Computed values

C at the N site near the SiO2-on-GaN polar-face interfaces, 3.9 Å deep in GaN, interface 1, Ga-face (0001) GaN/SiO2 by HSE06 (remark: one site in one model; shallow levels aren't counted) → energetically favoured charge state with E_F at the top of the GaN valence band 1 e, thermodynamically stable charge state at E_F = E_CBM in GaN -1 e